DFT results

[DFT-r2SCAN] TiGe2N4 [P-3m1]: net magnetic moment μ = 0.0 μ_B/atom
[DFT-r2SCAN] YCoZn₄ [P6̄m2]: net magnetic moment μ = 0.0 μ_B/atom